DFT results

crystal & case & theory & remark & result \\
\hline
V_N–H complex near the pseudomorphic Al$_{0.25}$Ga$_{0.75}$N/GaN(0001) interface & 1.0 Å into the Al0.25Ga0.75N from interface 1, the Ga face, (0001), of GaN against Al0.25Ga0.75N & DFT-HSE06 & one site in one model; the passivant doesn't stay bonded at the defect; this method missed its lab check & (+2/0) charge transition level above the VBM of GaN 2.35 eV \\
reaction AlCl3* + CuCl* → AlCl4* + Cu* on Al/Cu-terminated η2-CuAl(001) (axes b < c < a) & - & r²SCAN+rVV10//rev-vdW-DF2 & this method puts whole depositions too far uphill & ΔE of reaction with adsorbates at infinite separation 0.75 eV \\
the reaction Ru(dmbd)(CO)2* → Ru(dmbd)(CO)* + CO* on Al/Ru-terminated RuAl(110) & dmbd: 2,3-dimethylbutadiene & harmonic transition-state theory on r²SCAN+rVV10//rev-vdW-DF2 & the same calculation in rev-vdW-DF2 missed its lab check on barriers; the slab's lower magnetic state isn't used & log10 of the rate constant of the forward reaction in s⁻¹ at 200 °C 10.1; log10 of the rate constant of the forward reaction in s⁻¹ at 300 °C 10.7; log10 of the rate constant of the forward reaction in s⁻¹ at 400 °C 11.1; log10 of the backward rate constant in site⁻¹ s⁻¹ at 300 °C and unit coverages 7.1 \\
zircon (ZrSiO$_{4}$) & La–H complex ($\mathrm{La_{Zr}}$–$\mathrm{H_{i}}$), most stable geometry for each charge state & DFT-HSE06 & the supercell may bias an open shell's anisotropy; not checked against measurements & CTL (+2/0) referenced to the valence band edge, cell volume changed hydrostatically by -1.5% 0.183 eV; CTL (+2/0) referenced to the valence band edge, cell volume changed hydrostatically by +1.5% 0.194 eV; thermodynamic transition level ε(+2/0) relative to the valence band maximum under -2% biaxial strain in the (001) plane 0.311 eV; thermodynamic transition level ε(+2/0) relative to the valence band maximum under +2% biaxial strain in the (001) plane 0.063 eV; (+2/0) charge transition level above the VBM at -1% strain under uniaxial stress along [100], most favorable defect orientation 0.209 eV; (+2/0) charge transition level above the VBM at +1% strain under uniaxial stress along [100], most favorable defect orientation 0.151 eV \\